Formula & System & Method & Remark & Result \\
\hline
V_N near the Al₂O₃/GaN(0001) interface & interface 2 (Al₂O₃ on N-polar GaN(0001̄)), 0.9 Å into the GaN & HSE06 & one site in one model; a metastable level; includes a wider rearrangement of the stack; the defect moves or rebonds away from this site; an unsure charge correction; this method missed its lab check & transition level above valence band of GaN (+3/+2) 2.42 eV \\
an N vacancy with added OH near the interface of Si3N4 on the polar faces of GaN & 1.2 Å into the amorphous Si3N4 from interface 1, the Ga face, (0001), of GaN against Si3N4 & r²SCAN & one site in one model; the passivant doesn't stay bonded at the defect; the same calculation in HSE06 missed its lab check & transition level above valence band of GaN (+2/0) 1.75 eV \\